{"formula": "Cd3HgZn2Se6", "sg": "Cm", "case": "neutral Zn vacancy (site 2 of 2), 36-atom cell", "xc": "DFT-r2SCAN", "mean outward shift of the defect site's first shell of neighbours [Å]": -0.021, "largest shift of a host atom [Å]": 0.153}